Task: estimate the r2SCAN result for a C atom occupying a B lattice site paired with a B vacancy defect in h-boron nitride (P6₃/mmc) (expt. lattice, Q = -2) (remark: such values missed their lab check).
Answer: initial-state N 1s core-level binding energy shift relative to the pristine crystal for an atom 1.5 Å from the defect center -2.75 eV, initial-state N 1s core-level binding energy shift relative to the pristine crystal for an atom 1.7 Å from the defect center -3.16 eV, initial-state N 1s core-level binding energy shift relative to the pristine crystal for an atom 1.9 Å from the defect center -4.69 eV, initial-state N 1s core-level binding energy shift relative to the pristine crystal for an atom 2.5 Å from the defect center -1.52 eV, initial-state N 1s core-level binding energy shift relative to the pristine crystal for an atom 2.8 Å from the defect center -2.36 eV and initial-state N 1s core-level binding energy shift relative to the pristine crystal for an atom 3.0 Å from the defect center -2.06 eV

Q: What does r2SCAN give for an Al atom occupying a Ga lattice site paired with a Ge atom occupying a Ga lattice site in wurtzite gallium mononitride (P6₃mc) (q = +1) (remark: such values missed their lab check)?
A: The initial-state N 1s core-level binding energy shift relative to the pristine crystal for an atom 1.1 Å from the defect center is 0.81 eV, the initial-state N 1s core-level binding energy shift relative to the pristine crystal for an atom 2.1 Å from the defect center is 0.20 eV, the N 1s ΔBE (initial state, defective minus perfect crystal, 2-atom average at 2.5 Å from the defect center) is 0.93 eV, the N 1s ΔBE (initial state, defective minus perfect crystal, 2-atom average at 3.0 Å from the defect center) is 0.14 eV and the initial-state N 1s core-level binding energy shift relative to the pristine crystal for an atom 3.3 Å from the defect center is 0.93 eV.